r²SCAN gives the (110) tetragonal TaAs2 surface (space group #139) (9.6 Å thick film) an average nearest-neighbor distance ⟨d_NN⟩ of 2.635 angstrom, a slab thickness between the outermost nuclei of 7.490 angstrom and a shortest nearest-neighbor distance of 2.548 angstrom. r2SCAN+SOC predicts that a Sn(Pd)⁰ center in tetragonal LaPdAuSn2 (space group #129) (30-atom host supercell) has a mean density of states in a window of roughly ±0.4 eV centred on E_F of 0.379 states/eV per atom. r²SCAN predicts that the (100) orthorhombic CaAg2SiSe4 surface (space group #23) (3.5 Å thick film) has an IP of 5.95 eV. r²SCAN predicts that the (100) tetragonal LaNiAs2 surface (space group #129) (7.9 Å thick film) has a work function Φ of 3.58 eV. HSE03 gives the (100) tetragonal SrPd2GaSi surface (space group #129) (6.4 Å thick film) a calculated bandgap energy of 0.00 eV. DFT-LDA predicts that the (100) tetragonal Mg2Zn3S5 surface (space group #119) (3.9 Å thick film) has an electron affinity (EA) of 3.12 eV. r²SCAN predicts that the (100) orthorhombic Pt2Cu5Ge surface (space group #55) (7.9 Å thick film) has a surface energy of 1.69 J/m². r2SCAN+SOC predicts that the (001) orthorhombic V2Rh3 surface (space group #71) (13.7 Å thick film) has a surface energy of 2.26 J/m². GGA-PBEsol gives tetragonal Ti3Fe2Zn (space group #123) an atomic volume of 13.2 A^3/atom. HSE gives the (11-20) surface of BaIr2PdGa4 (space group R-3m) (10.6 Å film) a work function Φ of 3.80 eV. DFT-LDA gives the (010) monoclinic Rb2AgCl7 surface (space group #12) (10.3 Å thick film) an IP of 6.77 eV. r2SCAN+SOC predicts that the (110) tetragonal TiAgAl2 surface (space group #99) (6.3 Å thick film) has a mean density of states in a window of roughly ±0.2 eV centred on E_F of 0.612 states/eV per atom. r²SCAN gives a V(Se)⁰ center (site 2 of 7) in trigonal WMo3SSe7 (space group #156) (vs. pure elements, 36 atoms/cell) (remark: doubtful: it includes the strain energy of another functional's geometry) an E_f of 2.98 eV. PET-MAD-S 1.6 (machine-learned potential) gives a Si(B) center in rhombohedral BaScB2O6 (space group #148) (1 out of 8) a ΔE_sub of -1.70 eV. MS0 gives MgCdZn3Te5 (space group Imm2) an electron band mass of 0.11 m_0. GGA-PBEsol predicts that the (110) laurionite-type SrHOI surface (9.2 Å thick film) has a surface energy of 0.39 J/m². HSE gives orthorhombic Sr3CaFe4O12 (space group #38) a mean density of states in a window of roughly ±0.4 eV centred on E_F of 0.071 states/eV per atom, a spin polarization near the Fermi level of 99.62 % and a largest single-site spin moment (m_max) of 3.608 μ_B. mTASK predicts that Ba substituting for Rb in Cs3RbCu2As2 (space group Pm) (1 in 4) (remark: doubtful) has a net magnetic moment of the simulation cell (spin only) of 1 μ_B. MACE-MPA-0+D3(BJ) (machine-learned potential) gives a neutral Se vacancy (site 6 of 7) in InGa7TeSe7 (space group P3m1) (48-atom cell, from the pure elements) (remark: doubtful) an E_f of 2.95 eV. r2SCAN+D3(BJ) predicts that trigonal Sc10As3Se3 (space group #157) has a mean density of states in a window of roughly ±0.4 eV centred on E_F of 0.651 states/eV per atom. r²SCAN gives tetragonal TiRu2Al (space group #123) a mean density of states in a window of roughly ±0.2 eV centred on E_F of 0.598 states/eV per atom and a ⟨v_F⟩ of 4.034 10⁵ m/s. PET-MAD-S 1.6 (machine-learned potential) gives orthorhombic SrMg6La5 (space group #71) a lowest optical phonon frequency at Γ (imaginary shown as negative) of 40.42 cm⁻¹. HSE gives a V(Rh)⁰ center (site 3 of 3) in tetragonal La2Rh4InSn3 (space group #115) (30-atom host supercell) a mean density of states in a window of roughly ±0.4 eV centred on E_F of 0.530 states/eV per atom. r²SCAN predicts that a V(Zn)⁰ center (4-fold site) in tetragonal Zr2Zn3 (space group #127) (30-atom host supercell) has an average nearest-neighbor outward relaxation at the defect site of -0.086 angstrom and a maximum change in position of a host atom of 0.113 angstrom. SCAN+rVV10 gives an ultrathin sheet of Cu2CrSe4 an IP of 5.12 eV. GGA-PBEsol gives monoclinic AuInSSe (space group #8) a Debye temperature from elastic constants of 144.4 K. r²SCAN gives Cd3Zn2SeTe2S2 (space group Pm) (remark: doubtful: it includes the strain energy of another functional's geometry) a ΔH_mix relative to Cd3Zn2SeTe4 (R3m) and Cd3Zn2SeS4 (R3m) of 30.55 meV atom⁻¹. HISS predicts that hexagonal CaNi2Ga (space group #194) has a calculated bandgap energy of 0.00 eV. HSE predicts that the (010) monoclinic V2Ti2O7 surface (space group #12) (4.3 Å thick film) (remark: doubtful: it includes the strain energy of another functional's geometry) has a surface energy of 1.13 J/m². r2SCAN+D3(BJ) predicts that a Mg(Zn)⁰ center (site 5 of 6) in rhombohedral MgZn6O7 (space group #160) (vs. pure elements, 42 atoms/cell) has an E_f of -2.53 eV. r2SCAN+rVV10 gives Hg substituting for Al in K2H2AlOF5 (space group Cmcm) (1 in 4) a calculated maximum bandgap in the neighbourhood of the Fermi energy of 4.167 eV and a calculated E_gap (HOMO-LUMO) of 0.996 eV. SCAN+rVV10 gives a Bi(Sn) center (site 1 of 2) in a sheet of Sn3Se4 (1 out of 12) (remark: doubtful: the cells may differ in a second way, such as a distortion that only some of them made, so their differences needn't come from the stated change) a work function Φ of 5.27 eV.